[r²SCAN] HfCuAl in P4/nmm: mean density of states in a window of roughly ±0.2 eV centred on E_F = 0.612 states/eV per atom, direction-averaged ω_p = 4.395 eV, Drude ħω_p (ab-plane component) = 4.946 eV, intraband plasma frequency ω_p (E ∥ c) = 3.003 eV, direction-averaged ρλ = 13.28 10⁻¹⁶ Ω m², resistivity–mean free path product in the basal plane = 10.66 10⁻¹⁶ Ω m²
[PET-OMAD-S+D3(BJ) (machine-learned potential)] SnTiZrS6 in #156, -2% uniaxial strain along [11-20] (remark: without LO-TO splitting): highest optical phonon frequency at Γ = 377 cm⁻¹
[HSE] Ta5Pt in P2/m: mean density of states in a window of roughly ±0.4 eV centred on E_F = 0.649 states/eV per atom
[optB88-vdW] Pb2SnSSe2 in #164: average volume per atom = 28.9 A^3/atom
[HSE] Cd2MgSeSTe in #8: average volume per atom = 28.9 A^3/atom
[r²SCAN] Al2Mg3O6 in #160: electron band mass = 0.37 mₑ
[r2SCAN0] Mg2Si in #225, -1% biaxial strain in the (111) plane: calculated band gap = 1.29 eV [measured: unstrained Mg2Si (antifluorite, Fm-3m): band gap 0.77 eV (0 K, indirect)]
[PET-OMat-S (machine-learned potential)] Sr3Ba3P3I2Cl in #8: G_VRH = 14.81 GPa, VRH Young's modulus = 37.33 GPa, ω_max(Γ) of the simulation cell = 228.2 cm⁻¹, enthalpy of mixing ΔH_mix from the R3m end members BaSrPCl and BaSrPI = 12.3 meV/atom, ν_H = 0.260, v_L (polycrystal) = 3.392 km/s